compound; system; functional; remark; result
a free-standing (110) film of 6 cation layers cut from rutile (P42/mnm) TiO2; 2×1 cell, bare, doped with 2 Sc for Ti and 1 O vacancy per 38 Å² cell, dopants in the second cation layer; one-shot HSE06 on r²SCAN+rVV10 orbitals and geometries; "not checked against measurements; one-shot gaps come out too wide in this compound; the k-mesh can miss a band edge"; "electron affinity (face near the dopants) 3.88 eV; electron affinity (far face) 4.38 eV; calculated band gap (counting any surface states) 3.89 eV"
freestanding (100)-oriented antipolar Pbca HfO₂ thin film with a thickness of 6 cation layers; indexed on a 10.0 × 5.2 × 5.0 Å cell, at -3% biaxial strain, bare; HSE06 on r²SCAN+rVV10 geometries; "not checked against measurements; it may have no barrier to the lower form; only metastable; the k-mesh can miss a band edge"; "electron affinity (from the bulk band edge, face with the higher vacuum level) 2.98 eV; electron affinity (from the bulk band edge, face with the lower vacuum level) 2.92 eV"
free-standing fluorite (Fm-3m) CeO₂(111) slab with 6 cation layers; 1×2 cell, bare, doped with 1 Zr for Ce per 102 Å² cell, dopants in the outermost cation layer; one-shot HSE06 on r²SCAN+rVV10 orbitals and geometries; "not checked against measurements; one-shot gaps come out too wide in this compound; the k-mesh can miss a band edge"; "electron affinity (face near the dopants) 2.78 eV; electron affinity (far face) 2.76 eV; calculated band gap (counting any surface states) 4.29 eV"
4-cation-layer (101̄0) free-standing slab of La₂O₃ in the hexagonal P-3m1 phase; indexed on a 3.9 × 3.9 × 6.1 Å cell, 2×1 cell, with 2 HF taken up on each face per 48 Å² cell; one-shot HSE06 on r²SCAN+rVV10 orbitals and geometries; "not checked against measurements; sensitive to the arrangement of H; the k-mesh can miss a band edge"; electron affinity (from the bulk band edge, mean of both faces) 1.27 eV
freestanding (011)-oriented antipolar Pbca Hf₀.₅Zr₀.₅O₂ thin film with a thickness of 8 cation layers; indexed on a 10.0 × 5.2 × 5.1 Å cell, Hf and Zr in alternate planes, with 6 H2O taken up on each face per 73 Å² cell; one-shot HSE06 on r²SCAN+rVV10 orbitals and geometries; "not checked against measurements; some molecules are loosely bound and turn easily; sensitive to the arrangement of H; the k-mesh can miss a band edge"; "electron affinity (from the bulk band edge, face with the higher vacuum level) 1.20 eV; electron affinity (from the bulk band edge, face with the lower vacuum level) 1.08 eV"
free-standing ZrO₂ slab (parent phase: polar orthorhombic Pca21, orientation: (011), cation layers: 8); polar axis c, 1×2 cell, with 1 × (F⁻ added on the positive face and O replaced by F on the negative face) per 76 Å² cell; r²SCAN+rVV10; "not checked against measurements; it may have no barrier to the lower form; only metastable; the k-mesh can miss a band edge"; electron affinity (from the bulk band edge, polarization's positive face) 2.88 eV
substrate-free TiO₂ film (tetragonal rutile, P42/mnm) with (100) orientation and 6 layers of cations; 2×2 cell, with 1 × (O replaced by 2 Cl) on each face per 54 Å² cell; one-shot HSE06 on r²SCAN+rVV10 orbitals and geometries; "not checked against measurements; one-shot gaps come out too wide in this compound; the k-mesh can miss a band edge"; electron affinity (from the bulk band edge, mean of both faces) 4.92 eV
a free-standing (110) film of 8 cation layers cut from cubic (fluorite, Fm-3m) CeO2; with 2 NH3 taken up on each face per 42 Å² cell; one-shot HSE06 on r²SCAN+rVV10 orbitals and geometries; "not checked against measurements; sensitive to the arrangement of H; one-shot gaps come out too wide in this compound; the k-mesh can miss a band edge"; "electron affinity (mean of both faces) 0.54 eV; calculated band gap (counting any surface states) 4.24 eV"
isolated TiO₂(101) slab of 6 cation layers cleaved from bulk anatase (I41/amd); 2×1 cell, bare, doped with 1 Al for Ti and 1 F for O per 39 Å² cell, dopants in the middle layers; one-shot HSE06 on r²SCAN+rVV10 orbitals and geometries; "not checked against measurements; one-shot gaps come out too wide in this compound; the k-mesh can miss a band edge"; "electron affinity (face with the higher vacuum level) 4.26 eV; electron affinity (face with the lower vacuum level) 4.16 eV; calculated band gap (counting any surface states) 4.19 eV"
isolated TiO₂(101) slab of 6 cation layers cleaved from bulk anatase (I41/amd); 2×1 cell, bare, doped with 1 Y for Ti and 1 interstitial H per 39 Å² cell, dopants in the middle layers; one-shot HSE06 on r²SCAN+rVV10 orbitals and geometries; "not checked against measurements; one-shot gaps come out too wide in this compound; the k-mesh can miss a band edge"; "electron affinity (face with the higher vacuum level) 4.17 eV; electron affinity (face with the lower vacuum level) 4.04 eV; calculated band gap (counting any surface states) 4.20 eV"
free-standing θ-Al₂O₃(001) slab (C2/m) with 6 cation layers; indexed on a 11.8 × 2.9 × 5.6 Å cell, in-plane lattice relaxed, with areas as cut, bare; one-shot HSE06 on r²SCAN+rVV10 orbitals and geometries; "not checked against measurements; the k-mesh can miss a band edge"; electron affinity (from the bulk band edge, mean of both faces) 4.47 eV